Computed values

crystal & space group & functional & Pd 4d projected DOS at the Fermi level (states/eV per Pd atom) & Au 5d projected DOS at the Fermi level (states/eV per Au atom) & Zn 3d projected DOS at the Fermi level (states/eV per Zn atom) \\
\hline
monoclinic Pd₆AuZn & C2/m & DFT-r2SCAN & 1.11 & 0.26 & 0.006 \\